First-principles data

[r2SCAN] Σ3 (22-1)/(001)[1-10] asymmetric tilt grain boundary in L12 Al3Sc (remark: not checked against measurements): ideal work of separation = 2.15 J/m^2